Simulation summary

Task: estimate the GGA-PBE result for monoclinic MgNa2SiO4 (space group Pc).
Answer: formation energy from the elements -2.45 eV/atom

Q: What does WC give for thiospinel Co2CuS4?
A: The average DOS within approximately ±0.4 eV of the Fermi level is 0.514 states/eV per atom.

Q: What does GGA-PBEsol give for neutral niobium on the lithium site (site 2 of 2) in rhombohedral ordered LiTa0.5Nb0.5S3 (space group R3) (30-atom cell)?
A: The average outward breathing displacement of the defect's nearest neighbours is -0.077 angstrom and the maximum host-atom displacement is 0.382 angstrom.

Q: What does HSE06@PBE give for a monoclinic ordered GeS0.2Te0.8(010) slab (space group Cm) (6.1 Å film)?
A: The IP is 4.91 eV.

Q: What does PET-OMAD-S (machine-learned potential) give for In4Ga2Al2Sb3As5 (space group Pm)?
A: The bulk modulus K is 52 GPa.

Task: estimate the GGA-PBE result for a neutral Zr-on-Fe antisite in ZrNbFe4 (space group F-43m) (24-atom cell).
Answer: average DOS within approximately ±0.4 eV of the Fermi level 1.168 states/eV per atom, spin polarization near the Fermi level -9.42 % and largest single-site spin moment (m_max) 1.611 μB

Task: estimate the HSE result for a thin film exposing the (11-20) face of CrNaSe2 (about 8 Å thick (on the ordered crystal's own axes), with Ag for the outermost Na).
Answer: largest single-site spin moment (m_max) 3.281 μB

Task: estimate the PBE+rVV10L result for a nanosheet of hexagonal NbSSe (space group P63mc) (2 layers) (remark: doubtful).
Answer: work function Φ 5.67 eV